DFT results

| crystal | symmetry | case | theory | remark | result |
|---|---|---|---|---|---|
| hydrolytic cleavage of the silicon–oxygen bond of the SiO2 model compound Si(OSiH3)(OH)2-OSiH3 facilitated by aqueous H2SO4 | - | explicit solvation by 3 extra waters, 1 molar etchant in preassociated form, associative channel | ωB97M-V/SMD//B3LYP-D4 | this method missed its lab check | Gibbs energy of the product complex relative to the separated reactants (25 °C) 41.3 kJ/mol |
| polar orthorhombic (Pca21) ZrO2 | - | (111) film at -2% biaxial strain | r²SCAN+rVV10 | - | volume per cation site 33.11 Å³; mean polar displacement of the anions from their fluorite sites 0.305 Å; mean in-plane stress (positive if tensile) -8.4 GPa |
| an isolated pair of neutral Cl and Cr atoms | - | lowest electronic state found, the interaction energy over the bare nuclei's repulsion | scalar-relativistic r²SCAN | not checked against measurements | screening function (1.8 Å apart) -0.000680; screening function (2 Å apart) -0.00124 |
| TS of the silylation TiCl4(g) + Si2H6(g) → Ti(SiH3)Cl3(g) + SiH3Cl(g) | - | reaction path with spin multiplicity 1 | ωB97X-D3(BJ) | - | Si-Cl distance (forming bond) 2.30 Å; Si-Cl Mayer bond order (forming bond) 0.65 |
| free-standing HfO2 slab (parent phase: polar orthorhombic Pca21, orientation: (111), cation layers: 3) | - | polar c axis, OH⁻ groups added to the positive face and H⁺ ions to the negative face, 1 of each per 45 Å² surface cell | r²SCAN+rVV10 | not checked against measurements | mean bond length of O bound to 2 cations (at the polarization's positive face) 2.02 Å; mean Bader charge of O bound to 2 cations (at the polarization's positive face) -1.28 e; mean bond length of O bound to 3 cations (at the polarization's positive face) 2.16 Å; mean Bader charge of O bound to 3 cations (at the polarization's positive face) -1.33 e; mean bond length of O bound to 4 cations (at the polarization's positive face) 2.18 Å; mean Bader charge of O bound to 4 cations (at the polarization's positive face) -1.34 e |
| sinoite (Si2N2O) | - | substitutional zinc impurity at the silicon site, charge +1, spin 3/2, about C1 symmetry, nucleus: N with 2 Si at 1.74 to 1.75 Å and 1 Zn at 1.97 Å, with the most spin, mean of 2 alike | HSE06 hybrid DFT | not fully relaxed | net p spin on the atom (in its PAW sphere) 0.533 electrons |
| wurtzite GaN with Gd on 16.7% of the cation sites | - | (0001) film at -2% biaxial strain, one quasi-random Ga40Gd8N48 cell | DFT-LDA | not checked against measurements | longitudinal sound speed along c at open circuit 6.89 km/s |
| Cu-doped Σ13 (31-40)[0001] symmetric tilt grain boundary in hcp Ru | - | segregation site: most compressed Ru, boundary area per solute atom = 0.83 nm² | r2SCAN meta-GGA | this method missed its lab check | segregation energy from a substitutional site in bulk Ru (negative if bound) -0.41 eV |
| CH2OH* dissociation into CH2* and OH* on Ir(111) | - | - | harmonic transition-state theory on optB88-vdW//rev-vdW-DF2 | the same calculation in rev-vdW-DF2 missed its lab check on barriers; further bonds break past the saddle | log10 of the forward rate constant in s⁻¹ (200 °C) 7.9; log10 of the forward rate constant in s⁻¹ (300 °C) 9.1; log10 of the forward rate constant in s⁻¹ (400 °C) 9.9; log10 of the backward rate constant in s⁻¹ (300 °C, per site at unit coverages) 9.3 |
| gaseous InMe2(NEt2) | - | name: (diethylamido)dimethylindium | binary-encounter-Bethe (BEB) theory on Hartree-Fock orbitals with an ωB97M-V threshold | not checked against measurements | total electron-impact ionization cross section at 50 eV 22.0 Å²; total electron-impact ionization cross section at 70 eV 23.4 Å²; total electron-impact ionization cross section at 100 eV 22.8 Å²; total electron-impact ionization cross section at 200 eV 18.3 Å²; total electron-impact ionization cross section at 500 eV 10.9 Å²; total electron-impact ionization cross section at 1000 eV 6.63 Å² |
| MgO in the B1 (NaCl) phase | - | (001) layer biaxially strained by -1%, I4/mmm space group | DFT (PBEsol) | not checked against measurements | lowest zone-center optical phonon (16-atom cell, no LO-TO splitting) 272 cm-1; highest zone-center optical phonon (16-atom cell, no LO-TO splitting) 570 cm-1 |
| a-Si3N4 with an areal density of 4.3 per nm² for NH2 and 4.3 per nm² for NH | - | C6H6 adsorbed, in-plane cell area 1.16 nm² | transition-state theory on optB88-vdW//r²SCAN+rVV10 | not checked against measurements; one patch of a glass that a learned potential made; the slab has a lower form | Arrhenius activation energy of molecular desorption (250 °C) 0.49 eV; log10 of the rate constant of molecular desorption in s⁻¹ (150 °C) 9.1; log10 of the rate constant of molecular desorption in s⁻¹ (250 °C) 10.2; log10 of the rate constant of molecular desorption in s⁻¹ (350 °C) 11.0; log10 of the rate constant of molecular desorption in s⁻¹ (450 °C) 11.5 |
| KAu5 | P6/mmm, No. 191 | DFT-r2SCAN optimised crystal structure | LAK + Boltzmann transport with a constant relaxation time | the same calculation in r2SCAN missed its lab check on Hall coefficients for a constant mean free path | ordinary weak-field Hall coefficient at 295 K (negative if electron-like) (field along a) -0.855 ×10⁻¹⁰ m³/C; ordinary weak-field Hall coefficient at 295 K (negative if electron-like) (field along c) -3.33 ×10⁻¹⁰ m³/C; ordinary weak-field Hall coefficient at 295 K (negative if electron-like) (averaged over directions) -1.68 ×10⁻¹⁰ m³/C |
| a-In-Zn-O (cation ratio In:Zn = 2:1) | - | O atom (bonded to 4 In; 3.36 Å from the defect) at an O vacancy (charge +2; the missing O was bonded to 3 In; nearest metals In at 2.2 Å, In at 2.4 Å, In at 2.6 Å, In at 3.2 Å and Zn at 3.3 Å) | r2SCAN meta-GGA | such values missed their lab check; a learned potential made the glass | quadrupole coupling C_Q of ¹⁷O 1.01 MHz; field-gradient asymmetry η 0.69 |
| atomic H adsorbed on Al/Sc-terminated Al3Sc(111) precovered with 6.9 H per nm² | - | slab cell with a surface area of 2.03 nm² | optB88-vdW//rev-vdW-DF2 | the same calculation in rev-vdW-DF2 missed its lab check on clean surfaces; the search may have missed a lower arrangement of the layer | formation energy (against H2(g)) -0.18 eV |
| rutile-phase TiO2 | - | (001) film clamped to the lattice of SnO2, space group I-4, the ideal rutile cell's axes a ≤ b, single domain at 0 K and fixed strain | DFT-LDA | the same calculation in r2SCAN+rVV10 missed its lab check; undoped rutile TiO2 comes out much too soft | mean static permittivity 124; static permittivity normal to the film 185; static permittivity along a 92.6; static permittivity along b 92.6; static permittivity along c 185 |